First-principles data

A Mg-on-Zn substitution (next to 8 Ca) in Ca6AuZn5 [C2/m] (1-in-15 replacement) was studied in HSE06 (remark: doubtful: it includes the strain energy of another functional's geometry), where its substitution energy equals 0.3 eV.
Within PBEsol, a Fe-on-Ni substitution (site 1 of 3) in Y4RhNi3 [Pmm2] (1-in-12 replacement) is found to have a substitution energy of 1.2 eV.
A Br-on-Si substitution in hexagonal tungsten disilicide (1-in-18 replacement) was studied in WC (remark: doubtful: it includes the strain energy of another functional's geometry), where its substitution energy equals 4.7 eV.
A substitutional Pb dopant (site 1 of 2) in germanium [P43212] (1-in-48 replacement) was studied in r²SCAN, where its substitution energy equals 0.9 eV.
Pd substituting for Ru in SrRu2P2 [I4/mmm] (1 in 10) was studied in r²SCAN, where its substitution energy equals 0.4 eV.
Within LDA, a S-on-Te substitution (next to 4 Ba and 2 La) in BaLaTe2 [P4/mmm] (1-in-16 replacement) (remark: doubtful: it includes the strain energy of another functional's geometry) is found to have a substitution energy of -0.9 eV.
A N-on-C substitution in Mo4InGeC2 [P-6m2] (1-in-8 replacement) was studied in MS2 (remark: doubtful: it includes the strain energy of another functional's geometry), where its substitution energy equals 0.0 eV.
A Hf-on-Sc substitution in ScCu3Ga2 [P63/mmc] (1-in-6 replacement) was studied in HSE06, where its substitution energy equals 0.4 eV.
A Cu-on-Ru substitution in Ru3Pt [P63/mmc] (1-in-18 replacement) was studied in SevenNet-l3i5 (machine-learned potential), where its substitution energy equals 0.5 eV.
Within BEEF-vdW, a Tl-on-In substitution (2-fold site) in In2SnBi2 [C2/m] (1-in-12 replacement) (remark: doubtful: it includes the strain energy of another functional's geometry) is found to have a substitution energy of 0.0 eV.
Mo substituting for Pt (site 3 of 3) in PtS [P42/m] (1 in 16) was studied in SCAN+rVV10 (remark: doubtful: it includes the strain energy of another functional's geometry), where its substitution energy equals 1.4 eV.
Within MS1, a Pd-on-Ir substitution (4-fold site) in Mg2MnIr5B2 [P4/mbm] (1-in-20 replacement) (remark: not the ground state; doubtful: it includes the strain energy of another functional's geometry) is found to have a substitution energy of 0.2 eV.